Task: estimate the HISS result for the (010) surface of Y6RhZn5 (Cmmm) (7.4 Å film).
Answer: work function 3.57 eV

Q: What does HSE06 hybrid DFT give for TiZr4ScSi4 (P4/m, #83)?
A: The DOS within ~0.4 eV of EF is 0.614 states/eV per atom.

Task: estimate the DFT-LDA result for vanadium on the Cr site (4-fold site) in Cr5MgSe8 (I-4m2, #119) (1 of 10 replaced) (remark: doubtful: the average over energy may be far from the value at the Fermi level itself, and can even change the other way).
Answer: DOS within ~0.4 eV of EF 0.336 states/eV per atom and spin polarisation near the Fermi level 94.41 %

Task: estimate the DFT (PBEsol) result for MnFe7Pd6Ni2 (C2).
Answer: DOS within ~0.4 eV of EF 0.828 states/eV per atom, spin polarisation near the Fermi level -42.22 % and highest spin moment of any atom 3.304 Bohr magnetons